SrPdSe (#109) by MS2 -> formation energy per atom -1.19 eV per atom